Within r2SCAN+rVV10, Tl$_{2}$HgO$_{2}$ (space group P2$_{1}$/c, No. 14) is found to have a formation energy of -0.60 eV/atom.

Within r2SCAN, CeHfF7 (space group P21) is found to have a formation energy of -4.21 eV/atom.

KMn$_{2}$AsS (space group Cmcm, No. 63) was studied in r2SCAN, where its formation energy equals -0.95 eV/atom.

Within r2SCAN, Rb$_{2}$O (space group P4/nmm, No. 129) is found to have a formation energy of -1.01 eV/atom. Experiment gives Rb2O (antifluorite, Fm-3m) a formation enthalpy of -330 kJ/mol (298 K).

HgPtO$_{2}$ (space group P2$_{1}$/c, No. 14) (spin-unpolarized) was studied in r2SCAN+D4, where its formation energy equals -0.49 eV/atom.

PbScO$_{2}$F (space group Cmcm, No. 63) was studied in r2SCAN+rVV10, where its formation energy equals -2.85 eV/atom.

Within PBE, SrBiO2I (space group Cmcm) is found to have a formation energy of -1.83 eV/atom.

Within r2SCAN, CaPbLu₂O₅ (space group No. 11) is found to have a formation energy of -3.05 eV/atom.

Within r2SCAN+U, Ba$_{4}$CrF$_{10}$ (space group P-1, No. 2) is found to have a formation energy of -3.85 eV/atom.

Within r2SCAN+U, RbGaCrF$_{4}$ (space group Cm, No. 8) is found to have a formation energy of -2.43 eV/atom.

EuRh$_{3}$B (space group Pm-3m, No. 221) was studied in PBE, where its formation energy equals -0.51 eV/atom.

Within r2SCAN, ZrNi$_{3}$Be$_{2}$ (space group P-62m, No. 189) is found to have a formation energy of -0.37 eV/atom.

Within r2SCAN, Ba$_{3}$HfRe$_{2}$O$_{9}$ (space group P4/mmm, No. 123) is found to have a formation energy of -2.69 eV/atom.

SrLaMnO4 (space group Cmcm) was studied in r2SCAN+U, where its formation energy equals -3.03 eV/atom.

Eu2BeSi3 (space group Fmmm) was studied in r2SCAN, where its formation energy equals -0.58 eV/atom.

Within r2SCAN, BaCaIrH$_{5}$ (space group P4/nmm, No. 129) is found to have a formation energy of -0.68 eV/atom.